At the r²SCAN level, Ir4RhMo [#65] shows an occupation n_4d per Mo atom of 5.1, a normalized first moment of the occupied Mo 4d projected density of states about EF of -3.71 eV, an occupation n_4d per Rh atom of 8.1, a normalized first moment of the occupied Rh 4d projected density of states about EF of -3.62 eV, an occupation n_5d per Ir atom of 7.8 and a normalized first moment of the occupied Ir 5d projected density of states about EF of -3.71 eV.